Calculated properties

PBE+U gives orthorhombic Na₃Ag₂NiO₄ (sodium silver nickel oxide) (#31) a formation enthalpy of -0.98 eV per atom.
PBE+D3 predicts that trigonal CdHgSe₂ (cadmium mercury selenide) (#156) has a volume per atom of 29.3 Å^3/atom.
GGA-PBEsol gives trigonal TaW₂CN₂ (#156) (under an applied pressure of 2 GPa) a volume per atom of 12.2 Å^3/atom.
r2SCAN+D3(BJ) gives W2Se3S (Cm) (+0.8% biaxial strain in the (001) plane) an energy relative to the unstrained structure of 1.913 meV per atom and a mean in-plane stress σ∥ (positive = tensile) of 1.966 GPa.
PBE+U gives cubic K₁₀EuSn₁₂ intermetallic (#217) a lattice parameter along the a axis of 12.19 Å.
rev-vdW-DF2 predicts that In3Ga3S2Se4 (Cm) (-3% uniaxial strain along [100]) has an electron effective mass m* of 0.08 m_e.
SCAN predicts that In3P2As (P3m1) (-1.5% biaxial strain in the (0001) plane) has a theoretical energy gap of 0.55 eV.
MACE-MPA-0 (machine-learned potential) gives trigonal HfWVC₃ (hafnium tungsten vanadium carbide) (#164) (remark: without LO-TO splitting) a highest optical phonon frequency at Γ of 641 cm⁻¹.
HSE06@PBE predicts that monoclinic ZnAl₆SnN₈ (zinc aluminum tin nitride) (#6) (under uniaxial strain of -1.5% in the [010] direction) has a theoretical energy gap of 3.54 eV.
optB88-vdW gives ZrBr3 (P63/mcm) (+1.6% biaxial strain in the (11-20) plane) (remark: doubtful) a N(E) within ~0.2 eV of EF of 0.423 states/eV per atom.
r²SCAN gives tetragonal SnWO₅ (tin tungsten oxide) (#107) (remark: doubtful: it includes the strain energy of another functional's geometry) a formation enthalpy of -1.85 eV per atom.
GGA-PBE predicts that ScInN2 (R-3m) (at 4 GPa) has a static dielectric constant κ of 43.8.
PET-MAD-S 1.6+D3(BJ) (machine-learned potential) gives NbP (I41md) (-4.5% biaxial strain in the (100) plane) a volume per atom of 14.8 Å^3/atom.
LDA predicts that monoclinic Sb₆C₅O₅ (#8) (remark: doubtful) has a directionally averaged hole effective mass (harmonic mean) of 0.857 m_e.
PET-MAD-S 1.6+D3(BJ) (machine-learned potential) predicts that a sheet of Sb2Se3 (+2% uniaxial strain along a shortest lattice vector) has an energy relative to the unstrained structure of 1.917 meV per atom and a uniaxial stress (tension positive) of 0.812 N/m.
SevenNet-l3i5 (machine-learned potential) gives tetragonal HfGeO₄ (hafnium germanate) (#115) (remark: without LO-TO splitting) a highest optical phonon frequency at Γ of 727 cm⁻¹.
LDA predicts that orthorhombic ZrSi (zirconium monosilicide) (#65) (using the TiSi cell parameters) has an average nearest-neighbour interatomic distance of 2.604 Å and a mean distance d_avg of the 12 nearest atoms from the Zr site of 2.698 Å.
GGA-PBEsol gives ZrRuN2 (R-3m) a mass per unit volume of 8.834 g/cm3, an average nearest-neighbour interatomic distance of 2.174 Å, a lattice parameter along the a axis of 3.288 Å, a cell length c of 13.27 Å and a mean distance d_avg of the 6 nearest atoms from the Ru site of 2.149 Å.
GGA-PBE gives PbSiGe2 (R3m) a N(E) within ~0.2 eV of EF of 0.161 states/eV per atom and an average electron speed at the Fermi level of 5.914 10⁵ m/s.
revTPSS gives AsTe (Fm-3m) (+1% biaxial strain in the (001) plane) a N(E) within ~0.2 eV of EF of 0.538 states/eV per atom, an average electron speed at the Fermi level of 14.87 10⁵ m/s, an energy relative to the unstrained structure of 2.438 meV per atom and a mean in-plane stress σ∥ (positive = tensile) of 1.533 GPa.
LDA predicts that beta-titanium tribromide (ε_biax = +3.6% in the (0001) plane) has a maximum local spin moment of 0.135 Bohr magnetons, an energy relative to the unstrained structure of 9.511 meV per atom and a mean in-plane stress σ∥ (positive = tensile) of 1.489 GPa.
GGA-PBE predicts that GaInAsSb (Pmm2) (+6.75% shear strain between [100] and [010]) has an average nearest-neighbour interatomic distance of 2.626 Å, a smallest first-neighbour distance of gallium of 2.572 Å and a longest Ga bond length in the first coordination shell of 2.678 Å.
GGA-PBEsol predicts that tetragonal BaSnHf₂O₆ (barium tin hafnium oxide) (#123) (remark: doubtful) has an electron effective mass m* of 0.84 m_e.
BLYP gives Nb2TaRe (P2/m) (remark: doubtful: it includes the strain energy of another functional's geometry) a formation enthalpy of -0.12 eV per atom.
GGA-PBE gives cubic Ru₃HgC (ruthenium mercury carbide) (#221) (remark: doubtful) a N(E) within ~0.2 eV of EF of 1.300 states/eV per atom.
LDA predicts that WS3 (P4/ncc) (remark: doubtful: it includes the strain energy of another functional's geometry) has a relative energy vs. the P6/mmm polymorph of -254.7 meV per atom.
optB88-vdW predicts that rhombohedral SbGaSe₂Te (#160) has a volume per atom of 27.8 Å^3/atom.
GGA-PBEsol gives cubic BaSrZrHfO₆ (#216) an electron effective mass m* of 0.48 m_e.
LDA predicts that hexagonal MnNiP (manganese nickel phosphide) (#189) (ε_biax = -3.6% in the (0001) plane) (remark: doubtful) has an energy relative to the unstrained structure of 6.270 meV per atom.
r²SCAN predicts that a sheet of WS2 (+1% uniaxial strain in its plane, at right angles to a shortest lattice vector) has an energy relative to the unstrained structure of 1.236 meV per atom and a uniaxial stress (tension positive) of 1.439 N/m.
revPBE+D3(BJ) predicts that trigonal Bi₂TeSe (#156) has a formation enthalpy of -0.27 eV per atom.
GGA-PBEsol gives MgCdS2 (R-3m) (-0.75% biaxial strain in the (0001) plane) an electron effective mass m* of 0.28 m_e.